When TlCaBiI6 (space group P312) is calculated with r2SCAN+rVV10, the m<sub>e</sub>* is 0.71 m_e.